DFT results

ZnB4O7 [Cmcm] | a calculation of effective masses (r2SCAN on HSE06's structure, without spin-orbit coupling) | VB1–VB2 splitting at the VBM 0.42 eV
Li10SiP2S12 [P42mc] | a calculation of effective masses (r2SCAN on HSE06's structure, without spin-orbit coupling) | VB1–VB2 splitting at the VBM 0.11 eV
GaZn$_2$CuSe$_4$ [I$\bar{4}$, No. 82] | a calculation of effective masses (r2SCAN on HSE06's structure, without spin-orbit coupling) | VB1–VB2 splitting at the VBM 0.00 eV
HfIn$_2$S$_3$ [P2$_1$/m, No. 11] | a calculation of effective masses (r2SCAN on HSE06's structure, without spin-orbit coupling) | VB1–VB2 splitting at the VBM 1.49 eV
InCa$_2$PN$_4$ [Pmn2$_1$, No. 31] | a calculation of effective masses (r2SCAN on HSE06's structure, without spin-orbit coupling) | VB1–VB2 splitting at the VBM 0.45 eV
ZrGeTe4 [Cmc21] | DFT-r2SCAN | VB1–VB2 splitting at the VBM 0.20 eV
Zn$_3$SeS$_2$ [Cc, No. 9] | a calculation of effective masses (r2SCAN on HSE06's structure, without spin-orbit coupling) | VB1–VB2 splitting at the VBM 0.03 eV
HgMg$_2$S$_3$ [Cmc2$_1$, No. 36] | a calculation of effective masses (r2SCAN on HSE06's structure, without spin-orbit coupling) | VB1–VB2 splitting at the VBM 0.02 eV
ZnK2SiO4 [Pca21] | a calculation of effective masses (r2SCAN on HSE06's structure, without spin-orbit coupling) | VB1–VB2 splitting at the VBM 0.03 eV